{"compound": "amorphous SiO2 with 4.1 OH per nm²", "system": "band of the bend of CH bonded to two C and Ru (mixed with the C-C stretch of CH bonded to two C and Ru; the 2nd highest in wavenumber of 4 such; 2 modes per cell) at the reacting site before the step O-H* + O-Ru(C5H5)* → (O)2Ru* + CpH (earlier: RuCp2 binds at O-H and loses Cp as CpH), 1.5 nm² cell", "method": "r2SCAN+rVV10", "remark": "not checked against measurements; one small patch, and a learned potential made the glass", "infrared intensity per cell for polarization perpendicular to the surface [km/mol]": 4.8}
{"compound": "bare monoclinic-phase HfO₂ (001) substrate", "system": "surface Hf atom (bonded to 6 O; 0.9 Å below the adsorbate-free surface's top heavy atom) beside reacted AlMe2(OiPr) (split into C4H10AlO (on Hf and O) and CH3 (on Hf)), adsorbate coverage of 0.95 per nm²", "method": "PBEsol ΔSCF on r2SCAN+rVV10 geometries", "remark": "its lab check passed, but had no case like this; the surface is metastable, as it has a lower form; its calibration, in a metal, may not carry over; other products may be lower; less sure for a transition metal in a compound", "binding energy E_b of the hafnium 4f7/2 level with respect to the vacuum level of the surface without adsorbates (calibrated to one measured line) [eV]": 21.85}